r²SCAN predicts that orthorhombic Ag2ZnGeS2Te2 (Fmm2, #42) has a density of 5.412 g/cm3, a mean nearest-neighbour distance of 2.442 Å, a lattice constant a of 7.915 Å, a length of lattice vector b of 8.431 Å, a unit-cell parameter c of 12.38 Å and an average distance from the Ge site to its 4 nearest neighbors of 2.440 Å.